Computed values

Co substituting for Ni at the Σ3 (111)[1-10] symmetric tilt grain boundary in CsCl-type NiAl, 3.52 solute atoms per nm²; LDA + Landauer transport (remark: the same calculation in r2SCAN missed its lab check on pure metals' clean boundaries; what a magnetic solute adds depends strongly on the functional; the functionals differ on the solute's moment; may not be converged; its magnetic state is unsure); specific resistance, ↑ spin channel only 1.56 fΩ m²; spin-resolved specific resistance (spin down) 1.56 fΩ m²
fcc Rh Σ9 (114)[1-10] symmetrical tilt grain boundary containing Co, Rh-site substitution, solute areal density 3.26 nm⁻²; LDA + Landauer transport (remark: the same calculation in r2SCAN missed its lab check on pure metals' clean boundaries; the functionals differ widely on the added resistance; what a magnetic solute adds depends strongly on the functional; may not be converged); specific resistance, ↑ spin channel only 0.894 fΩ m²; spin-resolved specific resistance (spin down) 0.898 fΩ m²